r²SCAN+rVV10 gives CoTeSe [P3m1] a bare conduction-electron plasma energy Ep of 4.45 eV, a minimum principal-axis bare plasma energy ħω_p,min of 3.17 eV, a lowest plasmon energy of 6.57 eV, a solar absorptance αs (opaque) of 45 %, a daylight transmittance of a 10 nm film of 24 % and a hyperbolic bandwidth of 0.00 eV.

r²SCAN+rVV10 predicts that InGa5As4 [R3m] has a bare conduction-electron plasma energy Ep of 2.90 eV, a minimum principal-axis bare plasma energy ħω_p,min of 0.43 eV, a lowest plasmon energy of 14.92 eV, an onset of interband transitions of 0.52 eV, a solar absorptance αs (opaque) of 63 % and a daylight transmittance of a 10 nm film of 40 %.